Calculated properties

HgPbMg2Se4 (P3m1), 2/2 SL | HSE06@PBE | calculated band gap: 1.2 eV
Sb2Se3, isolated sheet | PBE0@PBE | calculated band gap: 1.6 eV
HgZnSSe (R3m) | HSE | calculated band gap: 1.2 eV
Cd4TeSSe2 (P3m1), 2/2 SL | GGA-PBEsol | calculated band gap: 0.0 eV
NbWGeSi3 (Cm) | GGA-PBEsol | calculated band gap: 0.0 eV
Sn2Ge2SeSTe2 (P4mm), 2/2 SL | LDA (remark: doubtful: so small a gap may close between the k-points) | calculated band gap: 0.0 eV
ZrSSe, isolated sheet, 2L, θ = 180°, Se atop Zr | r²SCAN | calculated band gap: 0.8 eV
In2Al4As4BiP (P3m1), 1/1 SL | HSEsol | calculated band gap: 0.0 eV
AgNi2In (P4/mmm) | r²SCAN | calculated band gap: 0.0 eV
WS2, sheet, two layers, parallel, S over S | PBE+D3(BJ) | calculated band gap: 1.7 eV
Cs2AgBi (Cmcm) | HSE06@PBE | calculated band gap: 1.2 eV
ordered GaSb0.25As0.75 (P3m1) | B3PW91 | calculated band gap: 0.5 eV; vs expt.: GaSb0.25As0.75 (alloy, F-43m): band gap 1.08 eV (film, 300 K, photoemission)